Simulation summary

rutile TiO2 (P42/mnm, No. 136), uniaxial strain ε = -0.8% along [001]; GW (G0W0 from PBE); calculated minimum direct energy gap: 3.145 eV [expt.: unstrained TiO2 (rutile, P42/mnm): smallest direct gap = 3.2 eV]